Simulation summary

crystal	symmetry	system	functional	remark	E_strained − E_unstrained [meV atom⁻¹]
tetragonal Co₂ZrSi₂	I4/mmm	+3% equibiaxial strain in (001)	DFT (PBE)	doubtful: it includes the strain energy of another functional's geometry	7.066